DFT results

Formula, Space group, System, lab value, Functional, Remark, Result
thallium silver protactinium nitride (TlAgPa2N4), "P-3m1, no. 164", -, -, r²SCAN, -, computed band gap 1.50 eV
zinc nickel oxide (Zn3NiO4), "Cmc21, no. 36", -, -, HSE06, with a line 99% as strong at 369 cm⁻¹, frequency of the strongest infrared line in HSE06 412 cm⁻¹
rock-salt AgF, -, -, -, HSE06, -, "complexity factor of the holes in HSE06 34.2; hole mass in HSE06, in the lightest direction 1.55 mₑ; hole mass in HSE06, in the heaviest direction 1.55 mₑ; least vertical distance from the holes' band to the next, near its edge, in HSE06 0.01 eV; assured complexity factor of the holes in HSE06 17.1; assured density-of-states mass of the holes in HSE06 10.15 mₑ"
ZnO, P63mc, -, "ZnO (zincite, P63mc): formation enthalpy -1.8048 eV/atom (298 K)", r²SCAN, -, formation energy -1.63 eV/atom
ZrTeO4 (110), "C2/c, no. 15", -, -, r²SCAN, -, surface energy 0.15 J/m2
yttrium zirconium nitride (Y3ZrN4), "Cmmm, no. 65", -, -, r²SCAN, -, volume 13.8 Å³/atom
ZnSnN2, Pmc21, (010) surface, -, r²SCAN, -, ionization potential 5.59 eV
MgSiAs2, "C222, no. 21", -, -, r²SCAN, -, bulk modulus 65 GPa
MnVF4, P2/m, temperature: 300, -, Boltzmann equation in r²SCAN+U, without scattering by spins, mean lattice thermal conductivity at 300 K by the Boltzmann equation in r2SCAN+U 5.58 W/(m K); lattice thermal conductivity in r2SCAN+U at 300 K in the worst direction 2.92 W/(m K); ratio of the lattice thermal conductivity in r2SCAN+U at 300 K in the best direction to that in the worst 3.1
Tl2SiF6, "Fm-3m, no. 225", -, -, r²SCAN+rVV10, -, formation energy -2.89 eV/atom
Ba6Cu3Sn3SbTe16, R3c, temperature: 300, -, r²SCAN, -, lattice thermal conductivity in its best direction at 300 K by the Boltzmann equation in r2SCAN 0.49 W/(m K); mean lattice thermal conductivity with one isotope of each element at 300 K by the Boltzmann equation in r2SCAN 0.44 W/(m K); share of the heat-carrying phonons' scattering that is by four-phonon collisions at 300 K by the Boltzmann equation in r2SCAN 8.2 %; free path beyond which half of the heat is carried at 300 K by the Boltzmann equation in r2SCAN 35.8 nm; lattice thermal conductivity along a at 300 K by the Boltzmann equation in r2SCAN 0.41 W/(m K); lattice thermal conductivity along b at 300 K by the Boltzmann equation in r2SCAN 0.41 W/(m K)
calcium palladium oxide (CaPdO2), "C2/m, no. 12", -, -, HSE06, -, computed least direct gap 3.54 eV